Computed values

disordered RuO2 layer on Ru(0001), with 3.8 OH per nm² (a model of ruthenium's native oxide) versus amorphous SiO2 with 4.1 OH per nm², initial uptake of tricarbonyl(trimethylenemethane)ruthenium after the inhibitor aniline (100 Pa; a full layer wherever it stays), precursor at 10 Pa
functional: transition-state theory on r2SCAN+rVV10 (no better than guessing on published processes)
remark: this method missed its lab check on sticking probabilities; first steps on ideal surfaces, not a film's selectivity; one patch of a glass that a learned potential made; the limits are for a further step that takes 1 s or no time; the reference surface relaxed to a lower form; the slab has a lower form; this approach missed its lab check on selectivity; uptake on oxidised Ru may be too low
lower bound on log₁₀(r_Ru,ox/r_SiO₂) for oxidized Ru at 250 °C: -26.6
lower bound on log₁₀(r_Ru,ox/r_SiO₂) for oxidized Ru at 350 °C: -22.3
upper limit of lg(R_Ru,ox/R_SiO₂) at T = 250 °C: -25.1
upper limit of lg(R_Ru,ox/R_SiO₂) at T = 350 °C: -19.0